{"compound": "aqueous half-reaction [Ru(C6H5N3)(H2O)5]³⁺ + e⁻ ⇌ [Ru(C6H5N3)(H2O)5]²⁺", "system": "ligand, in any protonation state: benzotriazole", "method": "ωB97M-V/SMD//B3LYP-D4 with 12 explicit outer waters", "remark": "the method's mean absolute error on like measurements is 0.19 V; a structure keeps a stray imaginary mode", "standard electrode potential relative to the standard hydrogen electrode (SHE) [V]": 0.44}
{"compound": "wurtzite Al0.67Sc0.33N with B on 12.5% of the cation sites", "system": "stress-free, one quasi-random Al26Sc16B6N48 cell, uniform polarization reversal through the layered hexagonal structure", "method": "DFT (LDA)", "spontaneous polarization P_s (half the switched charge along c) [μC/cm²]": 98.8}
{"compound": "isolated neutral Ar–Tc diatomic system", "system": "lowest-energy state found, ratio of the interatomic potential to the unscreened nuclear repulsion", "method": "scalar-relativistic r2SCAN", "remark": "not checked against measurements", "Coulomb screening factor for atoms 0.25 Å apart": 0.186, "Coulomb screening factor for atoms 0.3 Å apart": 0.148, "Coulomb screening factor for atoms 0.35 Å apart": 0.120, "Coulomb screening factor for atoms 0.4 Å apart": 0.0954, "Coulomb screening factor for atoms 0.45 Å apart": 0.0767, "Coulomb screening factor for atoms 0.5 Å apart": 0.0628}
{"compound": "O_i defect in amorphous In-Ga-Zn oxide, cation ratio In:Ga:Zn = 3:1:2", "system": "charge -2, as an oxide ion, with O bonded to Ga at 1.83 Å, Zn at 1.93 Å, In at 2.10 Å", "method": "DFT-r2SCAN", "remark": "a learned potential made the glass", "highest harmonic wavenumber of the defect with the host atoms frozen [cm^-1]": 638, "AIM charge q(O) of that atom [e]": -1.30}
{"compound": "diamond-cubic Ge", "space_group": "Fd-3m", "system": "Ir on Ge's site, at the measured lattice, charge +1, atom: Ir with 4 Ge at 2.38 Å, part of the defect", "method": "DFT-r2SCAN", "ground-state partial charge on iridium from Bader analysis [e]": -0.69}
{"compound": "a parallel bilayer of MoSe2 in AbA BcB stacking", "system": "at -2% biaxial strain, sites lettered from the bottom, anions in capitals", "method": "r2SCAN+rVV10", "remark": "not checked against measurements", "E_VBM(K) − E_vac (top side) [eV]": -5.489, "layer-resolved VBM weight (layer 1, numbered bottom to top) [%]": 0.00, "layer-resolved VBM weight (layer 2, numbered bottom to top) [%]": 100, "vacuum-aligned CBM at fractional position 0.55 along Γ→K (top-side vacuum reference) [eV]": -4.031, "layer 1 contribution to the CBM (layers counted from the bottom) [%]": 57, "layer 2 contribution to the CBM (layers counted from the bottom) [%]": 43}
{"compound": "Ru(0001) (clean surface)", "system": "reaction BuNH2 → C4H10N* + H* (by N-H scission; BuNH2 = butylamine), slab cell with a surface area of 1.01 nm²", "method": "r2SCAN+rVV10", "atoms-in-molecules (AIM) charge of the reacting Ru atom at the transition state [e]": 0.23, "atoms-in-molecules (AIM) charge of the reacting N atom at the transition state [e]": -1.05, "atoms-in-molecules (AIM) charge of the reacting H atom at the transition state [e]": 0.01}
{"compound": "rutile TiO2 with 1 Be for Ti and 1 O vacancy in 8 formula units", "system": "lowest arrangement found, stress-free, space group P1", "method": "r2SCAN+rVV10", "remark": "not checked against measurements", "⟨Be–X⟩ bond length [angstrom]": 1.558, "shortest Be–ligand distance [angstrom]": 1.531, "ECN of Be": 3, "greatest distance of any Be atom from its ideal site [angstrom]": 0.92, "⟨Ti–X⟩ bond length [angstrom]": 1.923, "shortest Ti–ligand distance [angstrom]": 1.742}
{"compound": "reaction CH₂C(CH)CH₂* → CH₂C(CH)CH* + H* on Ru/Si-terminated CsCl-type RuSi(110)", "method": "rev-vdW-DF2", "TS C···H distance (bond cleavage) [angstrom]": 1.67, "transition-state imaginary-mode wavenumber with immobile slab atoms, sign dropped [cm^-1]": 826, "net QTAIM charge on the adsorbate in the transition state [e]": -1.71, "ΔZPE‡ (forward) [eV]": -0.14}
{"compound": "4H-SiC", "system": "Hf_C center, lattice site of multiplicity 2 and Wyckoff letter b, bonded to 4 Si, bond lengths averaging 1.88 Å", "method": "DFT-HSE06", "zero-phonon energy for hole capture at a centre of charge +1 [eV]": 1.91, "lattice reorganization energy λ (h⁺ capture, initial q = +1) [eV]": 0.29, "average vibrational quantum for hole capture by a center of charge +1 [meV]": 81, "lower bound to the Huang-Rhys S factor for hole capture at a centre in charge state +1": 3.6, "classical barrier for nonradiative hole capture in charge state +1 [eV]": 2.23, "PL band maximum ħω_max for radiative capture of a VBM hole in charge state +1 [eV]": 1.62}
{"compound": "one Ru atom on free-standing monolayer 1H-MoTe2 with O in place of one Te of the upper face", "method": "r2SCAN+rVV10", "remark": "this method missed its lab check", "binding energy at the most stable site, relative to the free atom (positive = bound) [eV]": 4.22, "ΔE_TS for atom permeation, referenced to the gas-phase atom [eV]": -2.47, "energy relative to bulk Ru at its deepest site [eV]": 2.45, "E_f of the penetration transition state (μ_Ru = bulk Ru) [eV]": 4.21, "lowest-energy-site energy with respect to an adatom on the pristine monolayer [eV]": -1.52, "energy of the penetration transition state referenced to the adatom on the pristine sheet [eV]": 0.23}
{"compound": "cleavage of hydrogen from surface-bound CH₃C(CH₂)C(CH₂)CH₂, with CH₂C(CH₂)C(CH₂)CH₂ and H both staying adsorbed, on RuAl(100) terminated by aluminum", "method": "harmonic transition-state theory on RPBE//rev-vdW-DF2", "remark": "the barrier may be too low, as DFT didn't follow the whole path", "log10(k_1/s⁻¹), forward step, T = 200 °C": 3.7, "log10(k_1/s⁻¹), forward step, T = 300 °C": 5.3, "log10(k_1/s⁻¹), forward step, T = 400 °C": 6.4, "log10 of the reverse reaction rate per site in s⁻¹ at unit coverages and 300 °C": 3.2}
{"compound": "isolated neutral Ar–Ba diatomic system", "system": "lowest state identified, spin-unrestricted SCF", "method": "scalar-relativistic LDA", "remark": "unlike r2SCAN's", "number of spin-up minus spin-down electrons with the atoms 0.3 Å apart": 0.00, "number of spin-up minus spin-down electrons with the atoms 1 Å apart": 0.00, "number of spin-up minus spin-down electrons with the atoms 1.2 Å apart": 2, "number of spin-up minus spin-down electrons with the atoms 1.3 Å apart": 2, "number of spin-up minus spin-down electrons with the atoms 1.5 Å apart": 0.00}
{"compound": "amorphous phase of In-Ga-Zn-O with 1:3:2 cation stoichiometry", "system": "O atom (bonded to 1 Ga and 2 Zn; 3.33 Å from the defect) at an O vacancy (charge +2; the missing O was bonded to 3 Ga; nearest metals Ga at 1.7 Å, Ga at 1.9 Å, Zn at 3.1 Å, Zn at 3.3 Å and Ga at 3.4 Å)", "method": "HSE06 on r2SCAN geometries", "remark": "such values missed their lab check; a learned potential made the glass; includes a lasting rearrangement of the glass", "¹⁷O C_Q [MHz]": 4.50}
{"compound": "isolated neutral Na–Nb diatomic system", "system": "putative electronic ground state", "method": "scalar-relativistic r2SCAN", "ε_HOMO(R = 1.1 Å) [eV]": -3.34, "ε_HOMO(R = 1.2 Å) [eV]": -3.81, "ε_HOMO(R = 1.3 Å) [eV]": -3.89, "ε_HOMO(R = 1.4 Å) [eV]": -3.76, "ε_HOMO(R = 1.5 Å) [eV]": -3.67, "ε_HOMO(R = 1.6 Å) [eV]": -3.61}
{"compound": "dissociative ionization of gaseous Mo(NH₂)₄ to Mo(NH₂)₃⁺ + NH₂ + 2e⁻ by electron impact", "method": "CCSD(T)//ωB97X-D3(BJ)", "remark": "not checked against measurements", "0 K thermochemical threshold energy [eV]": 9.73}
{"compound": "a-InGaZnO₄ (low density, 4.75 g/cc)", "system": "In atom (neighbours O at 2.04, 2.06, 2.07 and 2.09 Å; nearest metal In at 3.04 Å; 2.32 Å from the defect) at an O vacancy (charge +1; the missing O was bonded to 2 In and 1 Ga; nearest metals Ga at 1.8 Å, In at 2.3 Å, In at 2.6 Å, Zn at 2.7 Å and Ga at 3.1 Å)", "method": "HSE06 on r2SCAN geometries", "remark": "not checked against measurements; a learned potential made the glass; this method's Ga and In couplings were 30 to 70% too small in two measured radicals; the isotropic part lacks core polarization; this form is never the stable one in HSE06", "¹¹⁵In Fermi contact hyperfine coupling [MHz]": 247, "¹¹⁵In hyperfine coupling tensor principal component (smallest in magnitude) [MHz]": 233, "principal value of A(¹¹⁵In) with the second-largest magnitude [MHz]": 237, "¹¹⁵In hyperfine coupling tensor principal component (largest in magnitude) [MHz]": 272}
{"compound": "OH-terminated amorphous Al₂O₃ (7.2 OH nm⁻²)", "system": "reaction [C5H7O2]* + HfCl4 → Cl* + [C5H7O2]HfCl3* at a full inhibitor layer of acetylacetone (enol) (bound by Hacac + OH* → C5H7O2* + H2O; 3.6 per nm²), at a gas pressure of 10 Pa, in a 1.11 nm² simulation cell", "method": "transition-state theory on HSE06-D3(BJ)//r2SCAN+rVV10", "remark": "not checked against measurements; a product has no bond to the surface, and might desorb; an unconfirmed saddle; one patch of a glass that a learned potential made; the slab has a lower form; with estimated vibrations", "log10 of the reverse rate constant in s⁻¹ at 250 °C": -4.6}
{"compound": "Si0.5Ge0.5(100)-(2×1), with one H on each dimer atom", "system": "reaction Si2H6 → SiH2(SiH3)* + H* (opening one of the surface's Si-Ge bonds), 1.22 nm² cell", "method": "r2SCAN+rVV10", "remark": "one random arrangement of the alloy", "product-state length of the newly formed Si–Ge bond [angstrom]": 2.39, "product-state length of the newly formed H–Si bond [angstrom]": 1.49}
{"compound": "β-Si3N4", "space_group": "P63/m", "system": "Se on N's site, charge -3, on the N site with 3 Si at 1.73 to 1.74 Å, atom: N with 3 Si at 1.69 to 2.00 Å, 2.9 Å from the defect", "method": "PBEsol ΔSCF on r2SCAN geometries", "remark": "such values missed their lab check", "N 1s BE shift referenced to the same crystallographic site in the pristine host [eV]": -2.46, "ΔE_B(N 1s) relative to the perfect-crystal N site average [eV]": -2.37}
{"compound": "gaseous TaCl3Br", "system": "name: bromotrichlorotantalum", "method": "B2GP-PLYP-D3(BJ)//ωB97X-D3(BJ)", "remark": "not checked against measurements", "IP_vert [eV]": 7.32, "adiabatic IP [eV]": 6.94, "electron affinity at the fixed neutral geometry [eV]": 1.52}
{"compound": "an adlayer of atomic Mo on Si-terminated Mo3Si(110)", "system": "1.35 nm² cell", "method": "optB88-vdW//rev-vdW-DF2", "remark": "not checked against measurements; at best metastable in rev-vdW-DF2", "mean energy of formation per adsorbate from Mo(s) at 18.5 per nm² [eV]": 0.47}
{"compound": "magnesium oxide MgO", "system": "(F_O + Hᵢ) complex, charge 0, atom: O with 6 Mg at 2.03 to 2.16 Å, 2.3 Å from the defect", "method": "DFT-r2SCAN", "ground-state partial charge on oxygen from Bader analysis [e]": -1.66, "change in O Bader charge relative to the perfect crystal [e]": 0.01}
{"compound": "interstitial O in amorphous In-Zn oxide (In:Zn = 1:2)", "system": "mean over 3 sites with 2 In + 2 Zn around the defect's anion, Fermi level at the conduction band minimum, against ½O2", "method": "DFT-HSE06", "remark": "a learned potential made the glass; not checked against measurements, and a related check on crystals missed", "energy of formation for charge state -2 [eV]": -0.48}